{"formula": "triclinic W2Nb2Se7Te", "sg": "No. 1", "case": "I_Se center (site 3 of 7), substitution level 1/14", "xc": "GFN1-xTB (tight binding)", "density of states within about 0.4 eV of the Fermi level [states/eV per atom]": 0.561}
{"formula": "FeRh4Si2", "sg": "R-3m", "case": "Zn substituting for Fe, 1 in 4", "xc": "PBEsol", "density of states within about 0.4 eV of the Fermi level [states/eV per atom]": 0.486, "spin polarisation near the Fermi level [%]": -27.76, "net spin moment of the cell [μB]": 12.04, "largest spin moment on one atom [μB]": 3.068}
{"formula": "orthorhombic AgKRbP", "sg": "No. 38", "case": "Sr_Rb center, substitution level 1/8", "xc": "r2SCAN", "remark": "doubtful", "substitution energy [eV]": 0.05}
{"formula": "tetragonal BaGeP2", "sg": "No. 122", "case": "(110) slab, film thickness 5.1 Å", "xc": "PBEsol", "surface energy [J/m2]": 0.51}
{"formula": "LaZnGa3", "sg": "P21/m", "case": "(001) surface, 11.4 Å film", "xc": "HISS", "remark": "doubtful: it includes the strain energy of another functional's geometry", "surface energy [J/m2]": 0.94}
{"formula": "hexagonal SnNi3", "sg": "No. 194", "case": "Lu_Sn center, substitution level 1/6", "xc": "PET-MAD-S 1.6 (machine-learned potential)", "substitution energy [eV]": -0.66}
{"formula": "monoclinic Sn2Cd2P3Sb", "sg": "No. 5", "case": "Pb_Sn center, substitution level 1/8", "xc": "HSEsol", "calculated widest gap near the Fermi level [eV]": 0.692, "calculated gap between filled and empty levels [eV]": 0.692}
{"formula": "YZr2Zn9", "sg": "C2/m", "case": "Hf substituting for Zr, 1 in 6", "xc": "HSE06", "density of states within about 0.4 eV of the Fermi level [states/eV per atom]": 0.531}